DFT results

According to r²SCAN, a Ga dangling bond with three N back-bonds plus an added S atom near the interface between Si3N4 and the polar faces of GaN (0.6 Å deep in GaN, interface 1, Ga-face (0001) GaN/Si3N4) (remark: one site in one model; a lower structure may be missing; the passivant also bonds to other atoms; its rebonding leaves an atom further out short of a bond; the same calculation in HSE06 missed its lab check) has a +1/-1 trap level above the GaN valence band edge of 1.20 eV. According to TASK, the V_O + 2H defect close to the interface of SiO2 on the polar faces of GaN (Ga-face (0001) GaN/a-SiO2 interface 1, 2.5 Å into the SiO2) (remark: one site in one model; the defect moves or rebonds away from this site; the same calculation in HSE06 missed its lab check) has a +2/0 trap level above the GaN valence band edge of 1.37 eV.